Al2O5Si in #141 | DFT-r2SCAN (remark: the crystal is unstable) | energy release (−ΔE) for reaction with water ice 0.39 eV per molecule